According to SCAN0, SnMg₄GeO₈ in No. 216 (remark: doubtful: it includes the strain energy of another functional's geometry) has a mixing enthalpy with respect to Fd3̄m Mg₂GeO₄ and Fd3̄m Mg₂SnO₄ of 12.95 meV atom⁻¹.